Simulation summary

Crystal & Symmetry & Functional & Result \\
\hline
ClGaTe & Pnnm, no. 58 & DD-r2SCANH with spin-orbit coupling & computed band gap 3.4 eV \\
HfSBr2 & Immm & r2SCAN+rVV10 & electron effective mass 0.70 electron masses \\